Simulation summary

Within PET-OMat-S (machine-learned potential), the neutral H interstitial (Hᵢ) in monoclinic Zn₈Cu₄Ag (space group C2/m, #12) (vs. pure elements, 26 atoms/cell) is found to have a formation energy of 0.76 eV.
Within DFT-r2SCAN, neutral vanadium on the Mo site (next to 4 Ge, 8 Mo and 2 V) in tetragonal Mo₅VGe₂ (space group P4̄m2, #115) (periodic cell with 32 atoms) is found to have a mean outward shift of the defect site's first shell of neighbours of -0.017 Å and a largest shift of a host atom of 0.037 Å.
Within SevenNet-0 (machine-learned potential), trigonal Ti₂TaO₆ (space group P3̄1m, #162) is found to have a formation energy of -2.97 eV/atom.
a tetragonal Al₈Cu(100) slab (space group I4/mmm, #139) (8.4 Å thin film) was studied in rev-vdW-DF2, where its work function equals 3.85 eV.
a trigonal SnPb₂STe₂(112̄0) slab (space group P3m1, #156) (4.4 Å thin film) was studied in DFT-r2SCAN, where its surface energy equals 0.17 J/m2.
Within DFT-HSE06, the (010) surface of Sr2PbSnO6 (space group P21/c) (11.8 Å film) is found to have an ionization potential of 7.01 eV.
Re substituting for In in InSb (space group P3m1) (1 in 18) was studied in MACE-MPA-0 (machine-learned potential), where its substitution energy equals 3.08 eV.
Within DFT-HSE06, a monoclinic Al₃Cu₂Sr₄(010) slab (space group C2/m, #12) (8.0 Å thin film) is found to have a computed band gap of 0.00 eV.
Ta3B4 (space group Immm) was studied in HSE03+SOC, where its density of states within about 0.4 eV of the Fermi level equals 0.241 states/eV per atom.
Sn substituting for Te in AgAlTe2 (space group I-42d) (1 in 16) was studied in MACE-MPA-0 (machine-learned potential), where its substitution energy equals 1.55 eV.
Substitutional N on the O site (N_O) (site 6 of 8) in monoclinic ordered Mg₀.₂₅Cd₀.₅Zn₀.₂₅O (space group Cm, #8) (with 12.5% nitrogen) was studied in DFT-r2SCAN, where its lattice constant a equals 12.54 Å, its lattice constant b equals 3.445 Å, its lattice constant c equals 11.96 Å, its mean distance from the doped site to its 4 nearest neighbours equals 2.093 Å and its change in volume per atom equals 0.615 %.
Within DFT-r2SCAN, a neutral vacant C site (Va_C) (site 2 of 2) in monoclinic Hf₅C₃Si₂ (space group C2/m, #12) (periodic cell with 30 atoms) is found to have a mean outward shift of the defect site's first shell of neighbours of 0.107 Å and a largest shift of a host atom of 0.276 Å.
an orthorhombic NiTaSi(100) slab (space group Pnma, #62) (12.3 Å thin film) was studied in MACE-MPA-0 (machine-learned potential), where its surface energy equals 2.98 J/m2.
Substitutional S on the O site (S_O) (2-fold site) in trigonal Al₂SrGe₂O₈ (space group P3̄, #147) (1-in-24 replacement) was studied in DFT-r2SCAN, where its lattice constant a equals 5.327 Å, its lattice constant c equals 7.846 Å, its mean distance from the doped site to its 2 nearest neighbours equals 2.169 Å and its change in volume per atom equals 1.056 %.
Within DFT-PBEsol, a monoclinic Al₂In₃N₃P₂(010) slab (space group Cm, #8) (3.6 Å thin film) is found to have a computed smallest direct gap of 2.166 eV.
hexagonal RhMg₂ (space group P6̄2m, #189) was studied in DFT-HSE06, where its density of states within about 0.4 eV of the Fermi level equals 0.256 states/eV per atom.
Substitutional Si on the Sb site (Si_Sb) in cubic ordered AlSb₀.₇₅P₀.₂₅ (space group P4̄3m, #215) (with 16.7% silicon) was studied in DFT-r2SCAN, where its lattice constant a equals 5.938 Å, its mean distance from the doped site to its 4 nearest neighbours equals 2.468 Å and its change in volume per atom equals -2.959 %.
Substitutional Hg on the Al site (Hg_Al) in tetragonal AlCu₂Ni (space group P4/mmm, #123) (1-in-8 replacement) was studied in DFT-PBEsol, where its substitution energy equals 1.65 eV.
antifluorite Mg₂Si was studied in N12 (remark: doubtful: the gap is so narrow that the bands may be crossed or inverted), where its computed band gap equals 0.04 eV. In the lab, Mg2Si (Fm-3m) shows a band gap of 0.78 eV (antifluorite).
A neutral vacant Sn site (Va_Sn) in rhombohedral SnLiAs (space group R3̄m, #166) (vs. pure elements, 24 atoms/cell) was studied in PET-OMat-S+D3(BJ) (machine-learned potential), where its formation energy equals 1.65 eV.
Within DFT-r2SCAN, the neutral H interstitial (Hᵢ) in tetragonal Ni₂Pd₂Co (space group I4/mmm, #139) (periodic cell with 25 atoms) is found to have a density of states within about 0.4 eV of the Fermi level of 0.980 states/eV per atom, a spin polarisation near the Fermi level of -69.93 %, a net spin moment of the cell of 20.91 μB and a largest spin moment on one atom of 2.166 μB.
Substitutional Sb on the Sn site (Sb_Sn) (site 2 of 3) in tetragonal Sn₄IrRh₃Ba₂ (space group P4̄m2, #115) (1-in-16 replacement) was studied in DFT-HSE06, where its substitution energy equals -0.37 eV.
Within vdW-DF-cx, Si substituting for Al (next to 6 Al, 4 Cu and 4 Rh) in RhCu2Al3 (space group P4/mmm) (1 in 12) is found to have a density of states within about 0.4 eV of the Fermi level of 0.333 states/eV per atom.
Within vdW-DF2, the (11-20) surface of Ti2Ru4PtAl3 (space group R3m) (4.3 Å film) is found to have a density of states within about 0.2 eV of the Fermi level of 0.800 states/eV per atom.